First-principles data

Within r2SCAN, a carbon-vacancy complex (VGe–CGe) in diamond-cubic Ge (trigonal C_3v center with net charge -3, cell parameters taken from experiment) is found to have a mean C–Ge distance over 3 neighbors of the defect C atom in a 64-site cell with one k-point of 1.993 Å and a total spin magnetic moment of 1 Bohr magnetons.